Computed values

Crystal; Space group; Method; Result
intermetallic La₂Ni₂Ag; Cmmm; DFT-r2SCAN; "relative spread of the superconducting gap over the Fermi surface (r2SCAN, with any SOC correction) 48 %; London magnetic penetration depth of the defect-free crystal (r2SCAN plus any SOC correction) 62 nm; intrinsic coherence length ξ_0 (r²SCAN, SOC-corrected where applicable) 233 nm; λ⟨ω²⟩ (r2SCAN, with any SOC correction) 71 meV²; ω_log 9.2 meV"
hcp Ru; P6₃/mmc; DFT-r2SCAN; "relative spread of the superconducting gap over the Fermi surface (r2SCAN, with any SOC correction) 44 %; London magnetic penetration depth of the defect-free crystal (r2SCAN plus any SOC correction) 27 nm; intrinsic coherence length ξ_0 (r²SCAN, SOC-corrected where applicable) 490 nm; λ⟨ω²⟩ (r2SCAN, with any SOC correction) 288 meV²; α²F-weighted log-average phonon energy from r2SCAN, including any correction for SOC 23.7 meV; clean-limit depairing current density 29 MA/cm²"
Sc₅SeS₄; R3̄m; DFT-r2SCAN; "relative spread of the superconducting gap over the Fermi surface (r2SCAN, with any SOC correction) 46 %; London magnetic penetration depth of the defect-free crystal (r2SCAN plus any SOC correction) 54 nm; intrinsic coherence length ξ_0 (r²SCAN, SOC-corrected where applicable) 49 nm; λ⟨ω²⟩ (r2SCAN, with any SOC correction) 317 meV²; α²F-weighted log-average phonon energy from r2SCAN, including any correction for SOC 16.5 meV"
yttrium nickel carbide (YNiC₂); Amm2; DFT-r2SCAN; "relative spread of the superconducting gap over the Fermi surface (r2SCAN, with any SOC correction) 40 %; London magnetic penetration depth of the defect-free crystal (r2SCAN plus any SOC correction) 76 nm; intrinsic coherence length ξ_0 (r²SCAN, SOC-corrected where applicable) 184 nm; λ⟨ω²⟩ (r2SCAN, with any SOC correction) 981 meV²; α²F-weighted log-average phonon energy from r2SCAN, including any correction for SOC 24.6 meV"
Sr2ZnSi3; Fmmm; DFT-r2SCAN; "relative spread of the superconducting gap over the Fermi surface (r2SCAN, with any SOC correction) 73 %; London magnetic penetration depth of the defect-free crystal (r2SCAN plus any SOC correction) 82 nm; intrinsic coherence length ξ_0 (r²SCAN, SOC-corrected where applicable) 49 nm; λ⟨ω²⟩ (r2SCAN, with any SOC correction) 279 meV²; α²F-weighted log-average phonon energy from r2SCAN, including any correction for SOC 13.6 meV"
Al3Se2S2; C2/m; DFT-r2SCAN; "relative spread of the superconducting gap over the Fermi surface (r2SCAN, with any SOC correction) 104 %; London magnetic penetration depth of the defect-free crystal (r2SCAN plus any SOC correction) 63 nm; intrinsic coherence length ξ_0 (r²SCAN, SOC-corrected where applicable) 1068 nm; λ⟨ω²⟩ (r2SCAN, with any SOC correction) 227 meV²; α²F-weighted log-average phonon energy from r2SCAN, including any correction for SOC 18.3 meV"
intermetallic Nb₈Tc; I4/mmm; DFT-r2SCAN; "relative spread of the superconducting gap over the Fermi surface (r2SCAN, with any SOC correction) 33 %; London magnetic penetration depth of the defect-free crystal (r2SCAN plus any SOC correction) 45 nm; intrinsic coherence length ξ_0 (r²SCAN, SOC-corrected where applicable) 21 nm; λ⟨ω²⟩ (r2SCAN, with any SOC correction) 347 meV²; α²F-weighted log-average phonon energy from r2SCAN, including any correction for SOC 12.5 meV; thermodynamic critical field H_c at 0 K 247 mT"
magnesium scandium sulfide (MgSc₂S₃); P3̄m1; DFT-r2SCAN; "relative spread of the superconducting gap over the Fermi surface (r2SCAN, with any SOC correction) 99 %; London magnetic penetration depth of the defect-free crystal (r2SCAN plus any SOC correction) 77 nm; intrinsic coherence length ξ_0 (r²SCAN, SOC-corrected where applicable) 138 nm; λ⟨ω²⟩ (r2SCAN, with any SOC correction) 268 meV²; α²F-weighted log-average phonon energy from r2SCAN, including any correction for SOC 18.1 meV"
Y5AsS4; I4/m; DFT-r2SCAN; "relative spread of the superconducting gap over the Fermi surface (r2SCAN, with any SOC correction) 58 %; London magnetic penetration depth of the defect-free crystal (r2SCAN plus any SOC correction) 42 nm; intrinsic coherence length ξ_0 (r²SCAN, SOC-corrected where applicable) 501 nm; λ⟨ω²⟩ (r2SCAN, with any SOC correction) 195 meV²; α²F-weighted log-average phonon energy from r2SCAN, including any correction for SOC 16.2 meV"
molybdenum boride (Mo₂B₃); P6₃/mmc; DFT-r2SCAN; "relative spread of the superconducting gap over the Fermi surface (r2SCAN, with any SOC correction) 38 %; London magnetic penetration depth of the defect-free crystal (r2SCAN plus any SOC correction) 48 nm; intrinsic coherence length ξ_0 (r²SCAN, SOC-corrected where applicable) 40 nm; λ⟨ω²⟩ (r2SCAN, with any SOC correction) 1233 meV²; ω_log 29.8 meV"
SmPd2Ga3; P6/mmm; DFT-r2SCAN; "relative spread of the superconducting gap over the Fermi surface (r2SCAN, with any SOC correction) 105 %; London magnetic penetration depth of the defect-free crystal (r2SCAN plus any SOC correction) 44 nm; intrinsic coherence length ξ_0 (r²SCAN, SOC-corrected where applicable) 537 nm; product λ⟨ω²⟩ of EPC constant and mean square phonon frequency 92.2 meV²; α²F-weighted log-average phonon energy from r2SCAN, including any correction for SOC 11.3 meV"
CaTi2N3; Immm; DFT-r2SCAN; "relative spread of the superconducting gap over the Fermi surface (r2SCAN, with any SOC correction) 202 %; London magnetic penetration depth of the defect-free crystal (r2SCAN plus any SOC correction) 80 nm; intrinsic coherence length ξ_0 (r²SCAN, SOC-corrected where applicable) 793 nm; λ⟨ω²⟩ (r2SCAN, with any SOC correction) 847 meV²; α²F-weighted log-average phonon energy from r2SCAN, including any correction for SOC 37.9 meV; clean-limit depairing current density 1.99 MA/cm²"